DFT results

Formula	Symmetry	Method	Remark	E − E(Fm-3m) [meV/atom]
lead zirconium niobium oxide (Pb2ZrNbO6)	No. 99	TPSS	doubtful: it includes the strain energy of another functional's geometry	-10.60
tetragonal K2SnCl6	P4/mnc	PBE+D3	doubtful: it includes the strain energy of another functional's geometry	3.32
zirconium sulfide (ZrS2)	No. 137	GFN1-xTB (tight binding)	-	-31.32